compound; space group; theory; remark; result; lab value
GaPdV6; Pm-3, #200; DFT-r2SCAN; -; "maximum on-site magnetic moment 0.84 Bohr magnetons; magnetization 0.00 T; abs(P(EF)) 0.00 %; ferromagnetic stabilization energy relative to the lowest competing magnetic order -14 meV per magnetic atom"; -
Al2Sc6O; Fm-3m, #225; DFT-r2SCAN; the magnetic order is undecided; "maximum on-site magnetic moment 0.14 Bohr magnetons; magnetization 0.00 T; abs(P(EF)) 0.00 %; ferromagnetic stabilization energy relative to the lowest competing magnetic order -1 meV per magnetic atom"; -
V2O5H3; Cm, #8; r²SCAN+D4; -; "maximum on-site magnetic moment 1.18 Bohr magnetons; magnetization 0.00 T; ferromagnetic stabilization energy relative to the lowest competing magnetic order -6 meV per magnetic atom"; -
GaBaN; C2/m, #12; r²SCANh; -; "maximum on-site magnetic moment 0.22 Bohr magnetons; magnetization 0.00 T"; -
Re2TaTi6; I4/mmm, #139; DFT-r2SCAN; -; "maximum on-site magnetic moment 0.81 Bohr magnetons; magnetization 0.00 T; abs(P(EF)) 0.00 %; ferromagnetic stabilization energy relative to the lowest competing magnetic order -19 meV per magnetic atom"; -
ordered inverse spinel TiMn2O4; -; r²SCAN+U; -; "maximum on-site magnetic moment 4.19 Bohr magnetons; magnetization 0.00 T; ferromagnetic stabilization energy relative to the lowest competing magnetic order -42 meV per magnetic atom"; "ordered moment 4.9 μB (α, for Mn, Mn I site, neutron diffraction); TiMn2O4 (β, Fd-3m): saturation moment per atom 0.071 μB"
Co4Cu3CaO12; Im-3, #204; DFT-r2SCAN; the magnetic order is undecided; "maximum on-site magnetic moment 0.16 Bohr magnetons; magnetization 0.07 T; abs(P(EF)) 97 %"; -
GaBa3O5; I4/mcm, #140; DFT-r2SCAN; -; "maximum on-site magnetic moment 0.50 Bohr magnetons; magnetization 0.08 T; abs(P(EF)) 100 %; ferromagnetic stabilization energy relative to the lowest competing magnetic order 24 meV per magnetic atom"; -
Fe2Na4K2O5; P4_2/mnm, #136; r²SCAN+U; -; "maximum on-site magnetic moment 3.18 Bohr magnetons; magnetization 0.00 T; ferromagnetic stabilization energy relative to the lowest competing magnetic order -85 meV per magnetic atom"; -
Fe2B2O5; P-1, #2; DFT-r2SCAN; -; "maximum on-site magnetic moment 3.38 Bohr magnetons; magnetization 0.00 T; ferromagnetic stabilization energy relative to the lowest competing magnetic order -7 meV per magnetic atom"; -
Co6Mn5Ge; Immm, #71; DFT-r2SCAN; -; "maximum on-site magnetic moment 3.09 Bohr magnetons; magnetization 1.78 T; abs(P(EF)) 99 %; ferromagnetic stabilization energy relative to the lowest competing magnetic order 51 meV per magnetic atom"; -
CdCo7B16O32; C2; r²SCANh; the magnetic order is undecided; "maximum on-site magnetic moment 2.64 Bohr magnetons; magnetization 0.08 T; ferromagnetic stabilization energy relative to the lowest competing magnetic order -5 meV per magnetic atom"; -